Calculated properties

| Crystal | Space group | Functional | Volume [Å³ per atom] |
|---|---|---|---|
| Ge4PbSi3 | P3m1, #156 | PBEsol | 23.4 |